Sr$_{2}$SnTiO$_{6}$ (space group P4/mmm) by GGA-PBE => volume 13.0 Å³/atom
Ge$_{3}$Hf$_{3}$N$_{8}$ (space group P$\bar{6}$), (0001)-plane biaxial strain: -1% by r²SCAN => volume 14.4 Å³/atom
TaNb$_{4}$CN$_{4}$ (space group Amm2), P = 12 GPa by GGA-PBE => volume 10.7 Å³/atom
ScInAl2N4 (space group Pm) by GGA-PBEsol => volume 12.6 Å³/atom